{"formula": "As3 Ge1 Hf2", "sg": "P-4m2", "case": "neutral As vacancy (5-fold site), vs. pure elements, 24 atoms/cell", "xc": "DFT (LDA)", "remark": "doubtful: it includes the strain energy of another functional's geometry", "formation energy [eV]": 2.9}
{"formula": "Ba1 F1 La1 S2", "sg": "P4/nmm", "case": "(100) slab, 4.2 Å thick film", "xc": "hybrid DFT (HSE06)", "ionization potential [eV]": 6.0}
{"formula": "Fe2 Si1", "sg": "P-62m", "xc": "DFT-PBEsol", "density of states within about 0.2 eV of the Fermi level [states/eV per atom]": 0.668, "spin polarisation near the Fermi level [%]": -52.97, "largest spin moment on one atom [μB]": 2.206}
{"formula": "Ag1 La2 Sc1", "sg": "P4mm", "xc": "DFT-PBEsol", "bulk modulus [GPa]": 37}
{"formula": "La2PdO2", "sg": "I4/mmm", "case": "(101) surface, 11.3 Å film", "xc": "hybrid DFT (HSE06)", "remark": "doubtful: it includes the strain energy of another functional's geometry", "surface energy [J/m2]": 0.6}
{"formula": "C4 La1 Y1", "sg": "P4/nmm", "xc": "DFT (r2SCAN)", "density of states within about 0.4 eV of the Fermi level [states/eV per atom]": 0.274}
{"formula": "cubic CsMnCl3", "case": "neutral H interstitial, vs. pure elements, 30 atoms/cell", "xc": "hybrid DFT (HSE06)", "remark": "doubtful: it includes the strain energy of another functional's geometry", "formation energy [eV]": 2.4}
{"formula": "ScPt2Si2", "sg": "P4/nmm", "case": "(100) surface, 7.7 Å film", "xc": "hybrid DFT (HSE06)", "work function [eV]": 4.5}